First-principles data

[r2SCAN ΔSCF on r2SCAN+rVV10 geometries] bare anatase-phase TiO₂ (101) substrate, Cl atom (bonded to Ta; 2.4 Å above the adsorbate-free surface's top heavy atom; one of 2 alike) of intact adsorbed TaCl5, surface coverage 0.86 nm⁻² (remark: not checked against measurements): Cl 2p3/2 BE shift from the 5-atom average of Cl bonded to Ta in gas-phase TaCl₅ = -1.76 eV, initial-state effect on the chlorine 2p3/2 binding-energy shift with respect to Cl bound to Ta in gas-phase TaCl₅, an average over 5 such atoms = -0.56 eV, final-state effect on the Cl 2p3/2 BE shift, referenced to Cl bonded to Ta in the gas-phase TaCl₅ molecule (average of 5 such atoms) = -1.20 eV
[r2SCAN ΔSCF on r2SCAN+rVV10 geometries] bare Rh(111), Cl atom (bonded to 3 Rh of the surface; one of 2 alike) of the adsorbed product of the step TiCl3* → TiCl2* + Cl* (earlier: TiCl4 dissociates at its bond to Cl), coverage 1.01 per nm² (remark: not checked against measurements; the product may have lower forms): ΔBE(Cl 2p3/2) vs. Cl bonded to Ti in TiCl₄(g) (adsorbate-free surface work function Φ added) = -2.32 eV, Cl 2p3/2 BE shift, initial-state part (adsorbate-free surface WF added, reference: Cl bonded to Ti in gas-phase TiCl₄) = 0.68 eV, electronic relaxation part of the work-function-corrected chlorine 2p3/2 XPS shift vs. Cl attached to Ti in TiCl₄ vapour (Φ of the adsorbate-free surface added) = -3.00 eV
[HSE06 ΔSCF on r2SCAN+rVV10 geometries] HfO₂ (amorphous, 6.7 surface F per nm²), Cl atom (bonded to Cl) of intact adsorbed Cl2, surface coverage 0.84 nm⁻² (remark: not checked against measurements; one small patch, and a learned potential made the glass; the surface is metastable, as it has a lower form; less sure, as electrons probably drifted into a level that the hole pulls down): Cl 2p3/2 binding energy shift relative to Cl bonded to Cl in gas-phase Cl₂ = -1.16 eV
[PBEsol ΔSCF on r2SCAN+rVV10 geometries] β-Si₃N₄(101̄0) surface with 4.5 NH₂ and 4.5 NH groups per nm², Cl atom (bonded to Zr; one of 2 alike) of intact adsorbed ZrCl4, surface coverage 0.76 nm⁻² (remark: not checked against measurements): Cl 2p3/2 binding energy shift relative to Cl bonded to Zr in gas-phase ZrCl₄ = -3.71 eV
[HSE06 ΔSCF on r2SCAN+rVV10 geometries] bare (0001) surface of α-Al₂O₃, Cl atom (in Cl2OW; bonded to W, and to Al of the surface) of reacted WOCl4 (split into Cl2OW (on Al and O) and 2 × Cl (on Al)), surface coverage 0.73 nm⁻² (remark: not checked against measurements; other products may be lower): Cl 2p3/2 binding energy shift relative to Cl bonded to W in gas-phase WOCl₄ = -1.01 eV
[PBEsol ΔSCF on r2SCAN+rVV10 geometries] pristine aluminum (111) substrate, Cl atom (bonded to Al of the surface) of reacted Si2Cl6 (split into Cl5Si2 (on Al) and Cl (on Al)), surface coverage 0.91 nm⁻² (remark: not checked against measurements; other products may be lower): ΔBE(Cl 2p3/2) vs. Cl bonded to Si in Si₂Cl₆(g) (adsorbate-free surface work function Φ added) = -4.06 eV
[r2SCAN ΔSCF on r2SCAN+rVV10 geometries] AlN(101̄0) with one NH₂ adsorbed at each top-layer Al site and one H at each top-layer N site, Cl atom (bonded to Mo; Cl-Mo 2.31 Å) of intact adsorbed MoO2Cl2, surface coverage 1.08 nm⁻² (remark: not checked against measurements): Cl 2p3/2 binding energy shift relative to Cl bonded to Mo in gas-phase MoO₂Cl₂ = -3.88 eV, Cl 2p3/2 binding-energy shift excluding final-state relaxation, relative to Cl bound to Mo in gaseous MoO₂Cl₂ = -2.68 eV, screening contribution to the Cl 2p3/2 binding energy shift with respect to Cl bound to Mo in gaseous MoO₂Cl₂ = -1.20 eV
[PBEsol ΔSCF on r2SCAN+rVV10 geometries] bare W(110), Cl atom (in ClOW; bonded to W, and to W of the surface) of reacted WOCl4 (split into ClOW (on W) and 3 × Cl (on W)), coverage 0.88 per nm² (remark: not checked against measurements; other products may be lower): ΔBE(Cl 2p3/2) vs. Cl bonded to W in WOCl₄(g) (adsorbate-free surface work function Φ added) = -2.04 eV
[RPBE ΔSCF on r2SCAN+rVV10 geometries] clean (001) face of TiSi₂ in the C54 structure, Cl atom (in Cl3W; bonded to W) of reacted WCl6 (split into Cl3W (on Si and Ti) and 3 × Cl (on Ti)), surface coverage 0.64 nm⁻² (remark: not checked against measurements; the thin slab distorts; the surface is metastable, as it has a lower form; other products may be lower; a charge-transfer final state, so the main line may lie higher): ΔBE(Cl 2p3/2) vs. Cl bonded to W in WCl₆(g) (adsorbate-free surface work function Φ added) = -4.09 eV
[HSE06 ΔSCF on r2SCAN+rVV10 geometries] hydroxylated (1̄11) face of monoclinic-phase ZrO₂ bearing 4.5 bridging OH groups per square nanometer, Cl atom (bonded to Si, and to Zr of the surface; accepting an H bond from O) of intact adsorbed Si(nPr)Cl3, surface coverage 0.75 nm⁻² (remark: not checked against measurements; partly dissociated, with a bond stretched by over 18%; at best metastable, as a reacted form is lower; a bond of the surface opens): ΔBE(Cl 2p3/2) relative to Cl bonded to Si in gas-phase Si(nPr)Cl₃ = -2.52 eV
[RPBE ΔSCF on r2SCAN+rVV10 geometries] pristine platinum (111) substrate, Cl atom (bonded to 3 Pt of the surface) of the adsorbed product of the step SiH2Cl2 → SiH2Cl* + Cl*, surface coverage 0.94 nm⁻² (remark: not checked against measurements; the program warned about the relaxation's electronic state; the product may have lower forms): ΔBE(Cl 2p3/2) vs. Cl bonded to Si in SiH₂Cl₂(g) (adsorbate-free surface work function Φ added) = -2.34 eV
[r2SCAN ΔSCF on r2SCAN+rVV10 geometries] pristine cobalt (0001) substrate, Cl atom (bonded to 3 Co of the surface) of adsorbed atomic Cl, surface coverage 1.19 nm⁻² (remark: not checked against measurements): ΔBE(Cl 2p3/2) vs. Cl bonded to H in HCl(g) (adsorbate-free surface work function Φ added) = -3.71 eV, Cl 2p3/2 BE shift, initial-state part (adsorbate-free surface WF added, reference: Cl bonded to H in gas-phase HCl) = 0.64 eV, electronic relaxation part of the work-function-corrected chlorine 2p3/2 XPS shift vs. Cl attached to H in HCl vapour (Φ of the adsorbate-free surface added) = -4.35 eV